DFT results

Ta₃Ni₂ in I4/mmm, no. 139 / MACE-MPA-0 (machine-learned potential) / C44: 88.59 GPa / Poisson's ratio (Voigt–Reuss–Hill average): 0.318
La₆InGa₂ in P-62m, no. 189 / PET-OMat-S (machine-learned potential) / C44: 18.47 GPa / Poisson's ratio (Voigt–Reuss–Hill average): 0.322 / longitudinal sound speed in the polycrystalline material: 3.074 km s⁻¹ / speed of sound (shear waves, polycrystal): 1.577 km s⁻¹ / Debye temperature from elastic constants: 166.4 K
IrTi₄Al₅ in P4/mmm, no. 123 / PET-OMat-S (machine-learned potential) / C44: 110.1 GPa / Poisson's ratio (Voigt–Reuss–Hill average): 0.258 / longitudinal sound speed in the polycrystalline material: 6.283 km s⁻¹ / speed of sound (shear waves, polycrystal): 3.588 km s⁻¹ / Debye temperature from elastic constants: 472.6 K
Hf₄AgIn₃ in I4/mmm, no. 139 / PET-OMat-S (machine-learned potential) / C44: 69.98 GPa / Poisson's ratio (Voigt–Reuss–Hill average): 0.332 / longitudinal sound speed in the polycrystalline material: 3.616 km s⁻¹ / speed of sound (shear waves, polycrystal): 1.815 km s⁻¹ / Debye temperature from elastic constants: 219.3 K